Simulation summary

CuGaAl intermetallic [Pmmm] by PET-OMAD-S (machine-learned potential) => Voigt–Reuss–Hill shear modulus 35.78 GPa, Hill Young's modulus E_H 94.47 GPa, ν (Hill average) 0.320, longitudinal wave speed c_L in a polycrystal 4.926 km s⁻¹, shear sound speed (polycrystalline) 2.533 km s⁻¹, Debye temperature from elastic constants 335.8 K